We ran DFT-r2SCAN on interstitial O in amorphous InGaZnO4 (cooling rate of 3 × 10¹² K/s) (Fermi level at the CBM, chemical potential set by ½O2, site forming a peroxide-type O–O dimer in the 0 charge state, one atom with bond lengths of 2.05 Å to Zn and 2.24 and 2.26 Å to In, the other 2.13 and 2.17 Å to In) (remark: a learned potential made the glass; not checked against measurements, and a related check on crystals missed; one site in one model) and found that its E_form, charge state 0 is 0.90 eV.